HSE12 gives a sheet of ZrSe2Cl2 in C2/m (1 layer) a theoretical VBM–CBM gap of 2.71 eV.
r2SCAN+rVV10 gives rhombohedral Ni$_{4}$CaO$_{8}$ in R$\bar{3}$m, rhombohedral a maximum atom-resolved spin moment of 1.691 Bohr magnetons.
GGA-PBEsol predicts that orthorhombic MoTa$_{3}$(001) surface in Pmma, orthorhombic (slab thickness = 9.2 Å) has a theoretical VBM–CBM gap of 0.00 eV.
r2SCAN meta-GGA gives orthorhombic VBaS$_{3}$(110) surface in C222$_{1}$, orthorhombic (slab thickness = 5.7 Å) (remark: doubtful: the result may have an error that comes from the set-up or the analysis) an E$_{vac}$ − E$_{VBM}$ of 3.78 eV.